Formula & Symmetry & Case & Theory & Remark & Result \\
\hline
TiZrCN & P4/mmm & - & GGA-PBEsol & - & DOS within ~0.2 eV of E$_{F}$ 0.322 states/eV per atom; mean magnitude of the group velocity on the Fermi surface 6.199 10⁵ m/s \\
NbWSn2S8 & Cm & sheet, 2 layers & PBE+D3(BJ) & - & DOS within ~0.2 eV of E$_{F}$ 0.379 states/eV per atom \\
L10 iron platinum(110) surface & P4/mmm & 5.7 Å thick film & LDA (VWN) & - & DOS within ~0.2 eV of E$_{F}$ 1.078 states/eV per atom; largest on-site spin moment 3.108 μB \\
Co1 Ni1 Si2 & Pmn2$_{1}$ & - & GGA-PBEsol & - & DOS within ~0.2 eV of E$_{F}$ 0.335 states/eV per atom \\
C1 Mo1 Ti1(100) surface & I$\bar{4}$m2 & 8.5 Å thick film & LDA & - & DOS within ~0.2 eV of E$_{F}$ 0.798 states/eV per atom \\
tantalum monophosphide(11$\bar{2}$0) surface & P$\bar{6}$m2 & 9.9 Å thick film & LDA & - & DOS within ~0.2 eV of E$_{F}$ 0.494 states/eV per atom \\
L11 PtPd & R-3m & (11-20) surface, 5.5 Å film & revPBE & - & DOS within ~0.2 eV of E$_{F}$ 1.871 states/eV per atom \\
Li1 Mn1 Pd2(110) surface & Fm$\bar{3}$m & 4.3 Å thick film & r²SCAN & doubtful & DOS within ~0.2 eV of E$_{F}$ 0.358 states/eV per atom \\
Al1 Co2 Nb1(110) surface & P4/mmm & 3.9 Å thick film & r²SCAN & - & DOS within ~0.2 eV of E$_{F}$ 0.958 states/eV per atom \\
P2 Ta1 V1(100) surface & Imm2 & 6.4 Å thick film & GGA-PBE & - & DOS within ~0.2 eV of E$_{F}$ 0.793 states/eV per atom \\
hexagonal ferrous selenide & - & - & GGA-PBE & - & DOS within ~0.2 eV of E$_{F}$ 1.107 states/eV per atom; mean magnitude of the group velocity on the Fermi surface 2.980 10⁵ m/s; near-E$_{F}$ spin polarization -43.00 %; largest on-site spin moment 2.287 μB \\
vanadium(IV) selenide & P$\bar{3}$m1 & ultrathin sheet, 2 layers thick & GGA-PBE & - & DOS within ~0.2 eV of E$_{F}$ 0.710 states/eV per atom; near-E$_{F}$ spin polarization -7.22 %; largest on-site spin moment 0.313 μB \\
Nb1 S4 Se4 W3 & R3m & ultrathin sheet, 2 layers thick & PBE+D3(BJ) & - & DOS within ~0.2 eV of E$_{F}$ 0.388 states/eV per atom \\
Co1 P1 W1(010) surface & Pnma & 3.7 Å thick film & GGA-PBEsol & - & DOS within ~0.2 eV of E$_{F}$ 0.971 states/eV per atom \\
Au1 Ge2 Ru1(100) surface & Pmn2$_{1}$ & 5.5 Å thick film & PW91 & - & DOS within ~0.2 eV of E$_{F}$ 0.551 states/eV per atom \\
Bi3 Se4 & R$\bar{3}$m & - & LDA & - & DOS within ~0.2 eV of E$_{F}$ 0.390 states/eV per atom \\
Pt1 Si2 Ti1(100) surface & Pmn2$_{1}$ & 8.1 Å thick film & PW91 & - & DOS within ~0.2 eV of E$_{F}$ 0.483 states/eV per atom \\
Co1 Fe3(010) surface & Cmmm & 5.9 Å thick film & LDA & - & DOS within ~0.2 eV of E$_{F}$ 1.040 states/eV per atom; near-E$_{F}$ spin polarization -37.58 %; largest on-site spin moment 2.545 μB \\
rocksalt indium mononitride(001) surface & - & 13.9 Å thick film & GGA-PBE & doubtful & DOS within ~0.2 eV of E$_{F}$ 0.050 states/eV per atom \\
Al2 As1 Ga1 La2 & Imm2 & - & GGA-PBE & - & DOS within ~0.2 eV of E$_{F}$ 0.208 states/eV per atom \\
Ni2GeSi & Pmm2 & (110) surface, 9.1 Å film & GGA-PBEsol & - & DOS within ~0.2 eV of E$_{F}$ 0.286 states/eV per atom \\
B2 Fe3 Ni1(110) surface & Fmm2 & 7.2 Å thick film & LDA & - & DOS within ~0.2 eV of E$_{F}$ 0.753 states/eV per atom; near-E$_{F}$ spin polarization -32.03 %; largest on-site spin moment 2.655 μB \\
lautite (CuAsS) & Pnma & (100) surface, 22.9 Å film & GGA-PBEsol & - & DOS within ~0.2 eV of E$_{F}$ 0.065 states/eV per atom \\
tetragonal tungsten silicide(110) surface & - & 6.8 Å thick film & GGA-PBEsol & - & DOS within ~0.2 eV of E$_{F}$ 0.701 states/eV per atom \\